Computed values

At the r²SCAN+U level, VMgLa₂O₆ (No. 14) shows a magnetic moment of 0.0 Bohr magnetons per atom.
According to r2SCAN, Nd2O3 (R-3c) (remark: 4f moments left out) has a magnetic moment of 0.0 Bohr magnetons per atom.
According to r²SCAN+rVV10, PTeO4F (P4/n) has a magnetic moment of 0.0 Bohr magnetons per atom.
According to r²SCAN+U, MoClF₂ (No. 9) has a magnetic moment of 0.0 Bohr magnetons per atom.
At the r²SCAN+U level, NiBa₂SbO₆ (No. 225) shows a magnetic moment of 0.1 Bohr magnetons per atom.
According to r2SCAN, potassium monophosphide (No. 19) has a magnetic moment of 0.0 Bohr magnetons per atom.
At the r2SCAN level, Li₂SiN₂ (No. 137) shows a magnetic moment of 0.0 Bohr magnetons per atom.
At the r²SCAN+rVV10 level, HgTl₂Sb₂Te₅ (No. 160) shows a magnetic moment of 0.0 Bohr magnetons per atom.
According to r2SCAN, GaIr₅Ba₅ (No. 38) has a magnetic moment of 0.0 Bohr magnetons per atom.
At the r²SCAN+U level, manganese dibromide (No. 2) shows a magnetic moment of 0.6 Bohr magnetons per atom.
At the HSEsol level, TaCsS₃ (No. 194) shows a magnetic moment of 0.0 Bohr magnetons per atom.
According to r²SCAN+rVV10, InAu₂BiO₄ (No. 15) has a magnetic moment of 0.0 Bohr magnetons per atom.